First-principles data

[r²SCAN on HSE06 geometries] monoclinic hafnia, defect pair of a substitutional Y impurity at the Hf site and Cu at an interstitial site, charge -1, spin 1/2, about C1 symmetry, nucleus: O with 4 Hf at 2.10 to 2.32 Å and 1 Cu at 2.19 Å, 2.19 Å from the atom with the most spin (remark: this charge is never the stable one; in a test radical the isotropic part was over 25% off the all-electron value): ¹⁷O Fermi contact term = -59.3 MHz, anisotropic ¹⁷O hyperfine coupling constant b (A∥ = a + 2b) = -10.7 MHz
[DD-PBE0 on HSE06 geometries] bixbyite indium(III) oxide, defect pair of a substitutional Al impurity at the In site and a substitutional N impurity at the O site, charge +2, spin 1/2, on the In site with 6 O at a mean 2.19 Å, about C1 symmetry, nucleus: O with 1 Al at 1.96 Å and 3 In at 2.17 to 2.22 Å, 2.82 Å from the atom with the most spin: ¹⁷O Fermi contact term = -9.51 MHz, anisotropic ¹⁷O hyperfine coupling constant b (A∥ = a + 2b) = -3.72 MHz, nuclear quadrupole coupling constant of ¹⁷O = -1.26 MHz, net unpaired spin inside the atomic Voronoi polyhedron = 0.022 electrons
[DD-PBE0 on HSE06 geometries] HZO (Pc), defect pair of a substitutional Mg impurity at the Hf site and an O-site vacancy, polar orthorhombic phase, Hf and Zr in alternate (001) planes, charge +1, spin 1/2, on the O site with 2 Hf and 1 Zr at a mean 2.11 Å, about C1 symmetry, nucleus: O with 1 Mg at 2.06 Å, 2 Zr at 2.10 to 2.23 Å and 1 Hf at 2.21 Å, 2.84 Å from the atom with the most spin (remark: this charge is never the stable one): ¹⁷O Fermi contact term = -3.97 MHz, anisotropic ¹⁷O hyperfine coupling constant b (A∥ = a + 2b) = -4.05 MHz, nuclear quadrupole coupling constant of ¹⁷O = 1.11 MHz, net unpaired spin inside the atomic Voronoi polyhedron = 0.022 electrons
[HSE06] MgO (Fm-3m), Na on Mg's site next to a vacancy of O, charge 0, spin 1/2, about C4v symmetry, nucleus: O with 6 Mg at 2.09 to 2.14 Å, 3.67 Å from the atom with the most spin, mean of 4 alike: ¹⁷O Fermi contact term = -16.0 MHz, anisotropic ¹⁷O hyperfine coupling constant b (A∥ = a + 2b) = -2.96 MHz, net unpaired spin inside the atomic Voronoi polyhedron = 0.020 electrons, N_s↑ − N_s↓ in the atom's PAW sphere = 0.002 electrons, net p-electron spin within the atom's projector augmented-wave sphere = 0.013 electrons
[r²SCAN on HSE06 geometries] wurtzite ZnO (P63mc), Ag on Zn's site next to N on O's site, charge +2, spin 1, about Cs symmetry, nucleus: O with 4 Zn at 1.91 to 2.06 Å, 4.68 Å from the atom with the most spin (remark: in a test radical the isotropic part was over 25% off the all-electron value): ¹⁷O Fermi contact term = 3.05 MHz, anisotropic ¹⁷O hyperfine coupling constant b (A∥ = a + 2b) = 0.82 MHz
[DD-PBE0 on HSE06 geometries] β-gallium(III) oxide (C2/m), defect pair of a substitutional Ca impurity at the Ga site and an O-site vacancy, charge 0, spin 1/2, on the O site with 3 Ga at a mean 1.91 Å and the Ga site with 6 O at a mean 2.00 Å, about C1 symmetry, nucleus: O with 3 Ga at 1.85 to 1.97 Å, 1.85 Å from the atom with the most spin (remark: this charge is never the stable one): ¹⁷O Fermi contact term = -60.1 MHz, anisotropic ¹⁷O hyperfine coupling constant b (A∥ = a + 2b) = -11.3 MHz, nuclear quadrupole coupling constant of ¹⁷O = 6.55 MHz, net unpaired spin inside the atomic Voronoi polyhedron = 0.070 electrons
[PBEsol on HSE06 geometries] corundum (aluminum oxide), defect pair of a substitutional Ca impurity at the Al site and a substitutional Ga impurity at the Al site, charge 0, spin 1/2, about C1 symmetry, nucleus: O with 2 Al at 1.87 to 1.93 Å, 1 Ga at 1.93 Å and 1 Ca at 2.15 Å, 2.18 Å from the atom with the most spin: ¹⁷O Fermi contact term = -40.4 MHz, anisotropic ¹⁷O hyperfine coupling constant b (A∥ = a + 2b) = -52.1 MHz, nuclear quadrupole coupling constant of ¹⁷O = -3.78 MHz, net unpaired spin inside the atomic Voronoi polyhedron = 0.323 electrons
[DD-PBE0 on HSE06 geometries] rutile tin dioxide (P4₂/mnm), substitutional vanadium impurity at the Sn site, charge 0, spin 1/2, about D2h symmetry, nucleus: O with 1 V at 1.97 Å and 2 Sn at 2.08 Å, 1.97 Å from the atom with the most spin, mean of 4 alike: ¹⁷O Fermi contact term = 5.25 MHz, anisotropic ¹⁷O hyperfine coupling constant b (A∥ = a + 2b) = -2.27 MHz, nuclear quadrupole coupling constant of ¹⁷O = 4.84 MHz, net unpaired spin inside the atomic Voronoi polyhedron = -0.001 electrons
[PBEsol on HSE06 geometries] cubic yttria, defect pair of a substitutional Zr impurity at the Y site and a native O interstitial, charge 0, spin 1/2, on the Y site with 6 O at a mean 2.28 Å, about C1 symmetry, nucleus: O with 1 O at 2.17 Å, 1 Zr at 2.20 Å and 3 Y at 2.27 to 2.48 Å, 2.17 Å from the atom with the most spin (remark: this charge is never the stable one): ¹⁷O Fermi contact term = -49.3 MHz, anisotropic ¹⁷O hyperfine coupling constant b (A∥ = a + 2b) = -52.7 MHz, nuclear quadrupole coupling constant of ¹⁷O = -4.75 MHz, net unpaired spin inside the atomic Voronoi polyhedron = 0.345 electrons
[DD-PBE0 on HSE06 geometries] alpha-quartz SiO2 (P3221), N on O's site next to interstitial Na, charge +1, spin 1/2, about C1 symmetry, nucleus: O with 2 Si at 1.60 to 1.62 Å, 2.68 Å from the atom with the most spin: ¹⁷O Fermi contact term = -3.79 MHz, anisotropic ¹⁷O hyperfine coupling constant b (A∥ = a + 2b) = -6.01 MHz, nuclear quadrupole coupling constant of ¹⁷O = -5.21 MHz, net unpaired spin inside the atomic Voronoi polyhedron = 0.030 electrons
[HSE06] monoclinic ZrO2 (P21/c), Si on Zr's site next to Ti on Zr's site, charge -1, spin 1/2, about C1 symmetry, nucleus: O with 1 Ti at 2.06 Å and 3 Zr at 2.18 to 2.31 Å, 2.06 Å from the atom with the most spin: ¹⁷O Fermi contact term = 2.84 MHz, anisotropic ¹⁷O hyperfine coupling constant b (A∥ = a + 2b) = -1.47 MHz, nuclear quadrupole coupling constant of ¹⁷O = -0.81 MHz, electric field gradient asymmetry parameter = 0.63, net unpaired spin inside the atomic Voronoi polyhedron = 0.008 electrons, net p-electron spin within the atom's projector augmented-wave sphere = -0.004 electrons
[PBEsol on HSE06 geometries] anatase titanium dioxide, substitutional Co impurity at the Ti site, charge -1, spin 2, about Cs symmetry, nucleus: O with 2 Ti at 1.87 to 1.94 Å and 1 Co at 2.02 Å, 2.02 Å from the atom with the most spin: ¹⁷O Fermi contact term = -16.1 MHz, anisotropic ¹⁷O hyperfine coupling constant b (A∥ = a + 2b) = -3.10 MHz, nuclear quadrupole coupling constant of ¹⁷O = -1.98 MHz, net unpaired spin inside the atomic Voronoi polyhedron = 0.101 electrons
[DD-PBE0 on HSE06 geometries] HfSiO4 (I41/amd), La on Hf's site next to interstitial H, charge -1, spin 1/2, about C1 symmetry, nucleus: O with 1 Si at 1.63 Å, 1 Hf at 2.11 Å and 1 La at 2.50 Å, 1.91 Å from the atom with the most spin (remark: this charge is never the stable one): ¹⁷O Fermi contact term = -58.7 MHz, anisotropic ¹⁷O hyperfine coupling constant b (A∥ = a + 2b) = -27.0 MHz, nuclear quadrupole coupling constant of ¹⁷O = -3.56 MHz, net unpaired spin inside the atomic Voronoi polyhedron = 0.151 electrons
[r²SCAN on HSE06 geometries] ZrSiO4 (I41/amd), P on Si's site next to a vacancy of O, charge 0, spin 1/2, about Cs symmetry, nucleus: O with 1 P at 1.63 Å and 2 Zr at 2.16 to 2.25 Å, 4.31 Å from the atom with the most spin, mean of 2 alike (remark: in a test radical the isotropic part was over 25% off the all-electron value): ¹⁷O Fermi contact term = -31.2 MHz, anisotropic ¹⁷O hyperfine coupling constant b (A∥ = a + 2b) = -3.47 MHz